Calculated properties

YSi2TaO8 [I-4] by PBE0 → calculated band gap 5.8 eV